First-principles data

When the point defect C_{i} in beta-Ga2O3 (C2/m, #12) (charge +2, atom: Ga with 3 O at 1.81 to 1.85 Å and 1 C at 1.96 Å, 2.0 Å from the defect) is calculated with r²SCAN, the Bader charge of Ga (ground state) is 1.80 e and the change in the Bader charge of Ga (from the perfect crystal) is -0.11 e.